Computed values

Crystal  Space group  Theory  Magnetic moment per atom [Bohr magnetons per atom]
RbLiHfTeO6  R3  r2SCAN+rVV10  0.00